{"compound": "Zn₂PbCs₂S₄(010) slab", "space_group": "#12", "system": "t_film = 6.1 Å", "method": "DFT (PBEsol)", "electron affinity (EA) [eV]": 1.41}
{"compound": "ZnBaO₂(100) slab", "space_group": "#33", "system": "t_film = 9.5 Å", "method": "GAM", "electron affinity (EA) [eV]": 1.18}
{"compound": "TiBaO₃(010) slab", "space_group": "#15", "system": "t_film = 10.8 Å", "method": "DFT (PBEsol)", "electron affinity (EA) [eV]": 1.82, "experimental value": "TiBaO3 (phase not stated): electron affinity 3.82 eV (conduction band minimum relative to vacuum)"}
{"compound": "NaLuSe2", "space_group": "R-3m", "system": "(11-20) surface, 4.0 Å film", "method": "r2SCAN meta-GGA", "electron affinity (EA) [eV]": 2.76}
{"compound": "CdI₂", "space_group": "#166", "system": "nanosheet, thickness of 3 layers", "method": "HSE06+D3", "electron affinity (EA) [eV]": 3.60}
{"compound": "GaHgTeI", "system": "nanosheet", "method": "HISS", "remark": "doubtful", "electron affinity (EA) [eV]": 3.55}
{"compound": "CuGeNO", "space_group": "Pmc21", "system": "(010) surface, 20.2 Å film", "method": "rev-vdW-DF2", "electron affinity (EA) [eV]": 5.02}
{"compound": "HgSe(100) slab", "space_group": "#31", "system": "t_film = 15.8 Å", "method": "mTASK", "electron affinity (EA) [eV]": 4.10}
{"compound": "Pb₅SSe₄(001) slab", "space_group": "#87", "system": "t_film = 12.1 Å", "method": "WC", "electron affinity (EA) [eV]": 3.38}
{"compound": "BiNa₂Rb(110) slab", "space_group": "#225", "system": "t_film = 11.3 Å", "method": "r2SCAN meta-GGA", "electron affinity (EA) [eV]": 2.31}
{"compound": "MoSSe", "space_group": "#59", "system": "nanosheet, thickness of 2 layers", "method": "r²SCAN+D3(BJ)", "electron affinity (EA) [eV]": 4.23}
{"compound": "Al₂In₂PAs₃(112̄0) slab", "space_group": "#156", "system": "t_film = 10.3 Å", "method": "HSE06 hybrid DFT", "electron affinity (EA) [eV]": 3.61}
{"compound": "Zn₃Mg₂SSe₄(112̄0) slab", "space_group": "#160", "system": "t_film = 4.0 Å", "method": "EV93", "electron affinity (EA) [eV]": 2.93}
{"compound": "RuBa₂O₂Se₂(010) slab", "space_group": "#12", "system": "t_film = 8.0 Å", "method": "HSE06 hybrid DFT", "electron affinity (EA) [eV]": 2.77}
{"compound": "Bi₃SbSe₆(010) slab", "space_group": "#11", "system": "t_film = 4.1 Å", "method": "HSE12s", "electron affinity (EA) [eV]": 3.64}
{"compound": "K₂Rb₂OBr₂(001) slab", "space_group": "#139", "system": "t_film = 8.6 Å", "method": "DFT (PBEsol)", "electron affinity (EA) [eV]": 1.34}
{"compound": "GeSc₂Te₄(100) slab", "space_group": "#119", "system": "t_film = 5.8 Å", "method": "DFT (PBEsol)", "electron affinity (EA) [eV]": 4.28}
{"compound": "NaKPH(112̄0) slab", "space_group": "#156", "system": "t_film = 9.9 Å", "method": "r²SCAN+D3(BJ)-ATM", "electron affinity (EA) [eV]": 2.01}
{"compound": "GaIn₄P₅(100) slab", "space_group": "#119", "system": "t_film = 6.1 Å", "method": "HSE06 hybrid DFT", "electron affinity (EA) [eV]": 4.49}
{"compound": "Zr₂SSe₃", "space_group": "#31", "system": "nanosheet, thickness of 2 layers", "method": "HSE06+D3", "remark": "doubtful", "electron affinity (EA) [eV]": 5.04}
{"compound": "CdHgAsBr", "space_group": "Pmma", "system": "sheet, 1 layer", "method": "r²SCAN+D3(BJ)", "electron affinity (EA) [eV]": 3.90}
{"compound": "GaAlAsSb", "space_group": "Pmc21", "system": "(010) surface, 14.4 Å film", "method": "r2SCAN meta-GGA", "electron affinity (EA) [eV]": 4.25}
{"compound": "PbLi₂O₃(010) slab", "space_group": "#15", "system": "t_film = 4.6 Å", "method": "HSEsol", "electron affinity (EA) [eV]": 3.68}
{"compound": "ZnSnCdO₃(010) slab", "space_group": "#11", "system": "t_film = 6.6 Å", "method": "r2SCAN meta-GGA", "electron affinity (EA) [eV]": 4.09}